LDA run on ZrPd9Au2 (P4/mmm, No. 123) finished: DOS within ~0.4 eV of EF = 0.887 states/eV per atom
HSE06 run on MoGaO3(001) slab (C2/c, No. 15), t_film = 7.8 Å (remark: not the ground state; doubtful) finished: calculated band gap = 1.36 eV
r2SCAN run on Ca2ScO3 (Immm), (001) surface, 9.9 Å film finished: work function Φ = 3.41 eV
HSE06 run on Ag4Zn (C2/m), (100) surface, 9.5 Å film finished: work function Φ = 3.88 eV